Calculated properties

According to PBEsol+DMFT, SrNiS3 in P63/mmc has a long-time d-shell moment in the paramagnet (maximum over sites) of 0.053 μB, an instantaneous d-shell moment (maximum over sites) of 1.024 μB and a quasiparticle mass enhancement factor m*/m_b of 1.048.
According to PBEsol, a (10-11) slab of cobalt antimonide (Co2Sb3) in No. 167 (film 5.2 angstroms in thickness) has an electronic DOS in a window of about ±0.2 eV centered on the Fermi energy of 1.149 states/eV per atom.
At the PBEsol level, a (100) slab of magnesium mercury zinc sulfide (Mg2HgZnS4) in No. 121 (film 8.5 angstroms in thickness) shows a specific surface energy of 1.00 J m⁻².
At the PBEsol+D3 level, In3SbTe2 in No. 12 shows an electronic DOS in a window of about ±0.4 eV centered on the Fermi energy of 0.303 states/eV per atom.
At the r2SCAN level, Sc3RuGa2Al2Zn in No. 38 shows a bulk modulus B of 102 GPa.
At the LDA level, a neutral Hf vacancy (14-fold site) in hafnium iron germanide (Hf6FeGe2) in No. 157 (27-atom supercell) shows an electronic DOS in a window of about ±0.4 eV centered on the Fermi energy of 0.911 states/eV per atom.
At the r2SCAN level, Cd6Zn4Se2Te5S3 in No. 6 (remark: doubtful: it includes the strain energy of another functional's geometry) shows a formation enthalpy of -0.64 eV per atom.
At the PET-OMat-S (machine-learned potential) level, a (100) slab of hafnium nickel germanide (Hf3NiGe2) in No. 62 (film 5.3 angstroms in thickness) shows a specific surface energy of 1.70 J m⁻².
At the HISS level, the (010) surface of Mg2Cd3S2Se3 in Cm (6.3 Å film) shows a VBM depth below vacuum of 6.81 eV.
At the r2SCAN level, Mg2Ag4Ga2OF13 in Pm (middle pair) shows a total magnetic moment per cell of 2 μB, a largest local magnetic moment (spin contribution) of 0.452 μB and an energy of the pair relative to the two isolated defects of -0.106 eV.
According to SevenNet-0 (machine-learned potential), intermetallic Sc2Pd2Ga in No. 71 has a V/N of 18.5 Å^3/atom.
According to r2SCAN, Si at the Ga position (12-fold site) in intermetallic ScPt2Ga7 in No. 69 (1 out of 21) has an energy of substitution of 0.65 eV.
At the MACE-MPA-0 (machine-learned potential) level, Ta6TiC7 in R-3m shows a formation enthalpy of -0.69 eV per atom.
At the HSE06 level, a (010) slab of gold silver germanide (Au6Ag2Ge) in No. 65 (film 7.0 angstroms in thickness) shows an electronic DOS in a window of about ±0.2 eV centered on the Fermi energy of 0.324 states/eV per atom.
At the PBEsol level, a (110) slab of intermetallic LaY4Ag in No. 123 (film 10.1 angstroms in thickness) shows a WF of 3.00 eV.
At the PBEsol level, intermetallic Mn2CoPtNi8 in No. 10 shows a bulk modulus B of 208 GPa.
At the HSE06 level, a (110) slab of intermetallic Mg2AuSn in No. 123 (film 11.5 angstroms in thickness) shows a computed band gap E_g of 0.00 eV.
According to LDA, the (010) surface of Y2IrNi in Amm2 (7.7 Å film) (remark: doubtful: it includes the strain energy of another functional's geometry) has a specific surface energy of 1.57 J m⁻².
According to LDA, a (100) film of Hf2Co2In (about 7 Å thick (on the ordered crystal's own axes)) has an electronic DOS in a window of about ±0.2 eV centered on the Fermi energy of 0.802 states/eV per atom.
According to r2SCAN, a neutral Y vacancy (site 1 of 2) in Y3Sc4N7 in R-3m (42-atom cell) has an avg. 1NN radial relaxation around the defect (+ outward, − inward) of 0.170 angstrom and a maximum host-atom displacement of 0.181 angstrom.
At the HSE06 level, a neutral Ba-on-Bi antisite in barium silver bismuth sulfide (BaAgBiS3) in No. 11 (24-atom supercell, elemental reference states) (remark: doubtful: it includes the strain energy of another functional's geometry) shows an energy of formation of -2.54 eV.
At the LDA level, a (100) slab of strontium manganese nickel arsenide (SrMnNiAs2) in No. 119 (film 8.0 angstroms in thickness) (remark: doubtful: it includes the strain energy of another functional's geometry) shows a specific surface energy of 1.09 J m⁻².
At the r2SCAN+rVV10 level, In at the Sn position in tin germanide (SnGe2) in No. 141 (1 out of 10) shows an electronic DOS in a window of about ±0.4 eV centered on the Fermi energy of 0.150 states/eV per atom.
At the AK13 level, potassium rubidium lithium telluride (K3RbLi4Te4) in No. 107 shows a computed band gap E_g of 5.12 eV.
At the r2SCAN level, a (0001) slab of francium arsenide (Fr3As) in No. 194 (film 22.7 angstroms in thickness) shows a ⟨d_NN⟩ of 3.797 angstrom, a film thickness (nucleus to nucleus) of 21.39 angstrom and a min. internuclear distance of 3.748 angstrom.
According to PET-MAD-S 1.6+D3(BJ) (machine-learned potential), Li2TeI6 in R-3 (remark: without LO-TO splitting) has an ω_max(Γ) of 243 cm-1.
According to HISS, the (110) surface of Ti5Te4 in I4/m (14.3 Å film) (remark: doubtful: it includes the strain energy of another functional's geometry) has a specific surface energy of 0.36 J m⁻².
At the LDA level, Mo at the Ta position in intermetallic TiTaIr2 in No. 123 (1 out of 8) (remark: doubtful: it includes the strain energy of another functional's geometry) shows an energy of substitution of 0.69 eV.
At the PBEsol level, strontium silver vanadium oxide (SrAgVO4) in No. 11 shows an a-axis length of 5.674 angstrom, a lattice parameter b of 6.155 angstrom and a cell parameter along the c axis of 6.606 angstrom.
According to r2SCAN, a neutral Au vacancy (next to 8 Al and 3 Au) in intermetallic CoAu3Al6 in No. 156 (40-atom supercell) has an avg. 1NN radial relaxation around the defect (+ outward, − inward) of -0.115 angstrom and a maximum host-atom displacement of 0.274 angstrom.
According to SCAN+rVV10, a (10-10) slab of beryllium nitride (Be3N2) in No. 194 (film 7.4 angstroms in thickness) has a VBM depth below vacuum of 5.25 eV.
According to r2SCAN, CrCo5As in P4/mmm (remark: doubtful) has an electronic DOS in a window of about ±0.4 eV centered on the Fermi energy of 0.887 states/eV per atom, a spin polarization near the Fermi level of -73.79 % and a largest local magnetic moment (spin contribution) of 2.426 μB.